Computed values

| Formula | Space group | Case | Method | Remark | Result |
|---|---|---|---|---|---|
| Ge_(1−x)Si_x (x = 43%) doped with 10^19.62 cm⁻³ Ga and grown at 500 °C | - | - | HSE (25% exact exchange in Si, 33% in Ge) defect energies with mass action | - | base-10 logarithm of the hole concentration per cm³ 19.62; dopant chemical potential relative to saturation 0.000303 eV |
| (100)-oriented ZrSc3 surface | I4/mmm | - | PBE | - | surface energy per unit area 1.21 J m-2 |
| K2CdThO4 | P2/m | - | DD-r²SCANH with spin-orbit coupling | - | offset of the lowest direct gap above the band gap computed with DD-r²SCANH 0.45 eV |
| Ag2LiI3 | Imm2 | interstitial hydrogen | the study of a defect (r²SCAN+rVV10, against HSE06's band edges) | - | formation energy of the defect with the Fermi level at mid-gap, under growth conditions that favour it 1.88 eV |
| SiC: 4H-SiC with 3 C and 1 H added, and 1 Si removed, in charge state +1, structure 81eb8e | - | - | PBEsol | - | energy difference ΔE with respect to the starting configuration -0.09 eV |
| (011)-oriented SnTeO5 surface | C222_1 | - | r2SCAN | - | E_vac − E_VBM (semilocal DFT) 8.98 eV; EA (semi-local DFT) 7.72 eV |
| AlInP2 on GaInAs2 at −1% strain, cation first | - | - | PBEsol | - | absolute value of the barrier strain 2.48 % |
| (001)-oriented InIr2P2 surface | I4/mmm | - | r²SCAN+rVV10 | - | workfunction 3.94 eV |
| (11-20)-oriented BiAuRa surface | P-6m2 | - | r²SCAN+rVV10 | - | surface energy per unit area 0.71 J m-2 |
| antiperovskite Ni3CdC | Pm-3m | - | PBEsol | - | volumetric mass density 9.05 g/cm3; DOS(E_F) 0.93 per eV per atom |
| GaAs with 45% AlAs, doped with 10^19 cm⁻³ Be, grown at 900 °C with anion share 0.65 | - | - | HSE (33% exact exchange) defect energies in mass action | in holes, at the solubility limit | common logarithm of the doping limit per cubic centimetre 19.70 |
| sample of MoS2 with 10^19.2 P and 10^16.6 O dopant atoms per cubic centimeter that was grown at 1100 °C (anion share 0.55, hydrogen pressure 10^−4 bar) before annealing at 600 °C | - | - | HSE06 with charged-cell correction | hydrogen from H2 or its compound with the anion, whichever gives it the lower chemical potential | acceptor binding energy 0.208 eV |
| Li2Na | P6_3/mmc | - | r2SCAN | - | enthalpy of formation 0.04 eV per atom |
| layer of AlSb on +0%-strained AlGa3Sb4, starting with the cation plane | - | - | LDA | positive if it keeps its carrier in the second material | valence-band lineup 0.271 eV; CBM offset 0.709 eV |
| MgAs2O6 | P42/mnm | - | r2SCAN | - | mean atomic volume 9.4 Å³/atom |
| TiN: the TiN(001) surface with 1 N, 1 Si and 1 Ti added, structure e4c61a | - | - | PBEsol | - | energy difference ΔE with respect to the starting configuration -3.60 eV |